DFT results

CoSi [P2₁3, #198], Si vacancy defect / RPBE + dilute-defect thermodynamics (remark: the same calculation in r2SCAN missed its lab check on diffusion in compounds) / effective formation energy at 300 °C in the stoichiometric crystal 1.54 eV / apparent activation energy of defect formation at 300 °C for a 0.2 at.% Co excess 0.97 eV / apparent activation energy of defect formation at 300 °C for a 0.2 at.% Si excess 2.68 eV
IrAl(110)/Pca2_1-HfO₂(001)/IrAl(110) heterostructure under short-circuit boundary conditions, 8-cation-layer monodomain film, abrupt interfaces, CsCl-type IrAl electrodes strained to match, cubic fluorite as the polarization reference / r2SCAN+rVV10 (remark: this method missed its lab check; sensitive to the k-mesh; includes any change in the interface's bonding) / electron barrier change ΔΦ_n upon polarization switching (away from the electrode minus toward it) 0.01 eV / electron barrier change ΔΦ_n upon switching, scaled to the thick-film limit (polarization away from the electrode minus toward it) 0.01 eV / screening length λ_eff 0.001 Å
GaN (wurtzite), Sr content 8.33% and Zr content 8.33% of cation sites, cell and ions relaxed to zero stress, single Ga₄₀Sr₄Zr₄N₄₈ SQS cell / LDA (remark: not checked against measurements) / lattice parameter a 3.253 Å / c-axis lattice parameter 5.215 Å
near-interface N dangling bond with three Ga back bonds for SiO₂ on polar-oriented Al₀.₂₅Ga₀.₇₅N, 0.9 Å into the Al0.25Ga0.75N from interface 2, the N face, (000-1), of Al0.25Ga0.75N against SiO2, total charge 0, reaction: N• + H2 → N-H + H / LC-ωPBE (remark: one path at one site in one model; not checked against measurements) / E_FS − E_IS -0.52 eV